Calculated properties

vapor-phase oxidative addition (OA) step Pt(CH3)2(CO)2 + NH3 → PtH(CH3)2(NH2)(CO)2 / ωB97X-D3(BJ) / net atomic charge of Pt in the product from Hirshfeld population analysis 0.45 e
the gas-phase oxidative addition PtCl2(CO) + NH3 → PtH(NH2)Cl2(CO) / ωB97X-D3(BJ) / net atomic charge of Pt in the product from Hirshfeld population analysis 0.49 e
vapor-phase oxidative addition (OA) step Pt(CH3)2 + NH3 → PtH(CH3)2(NH2) / ωB97X-D3(BJ) (remark: a species has a lower, rearranged form) / net atomic charge of Pt in the product from Hirshfeld population analysis 0.42 e
the gas-phase oxidative addition Pt(acac)2 + H2O → PtH(acac)2(OH), acac: acetylacetonate / ωB97X-D3(BJ) (remark: a species has a lower, rearranged form) / net atomic charge of Pt in the product from Hirshfeld population analysis 0.61 e